DFT results

When a nearest-neighbor As_Ga–v_Ga pair in cubic gallium monoarsenide (charge -2, spin 1/2, about Cs symmetry, nucleus: As with 2 Ga at 2.47 Å and 1 As at 2.50 Å, 4.36 Å from the atom with the most spin) is calculated with PBEsol on HSE06 geometries, the eQV_zz/h at the ⁷⁵As nucleus is 146 MHz and the spin density integrated over the atom's Voronoi cell is 0.095 electrons.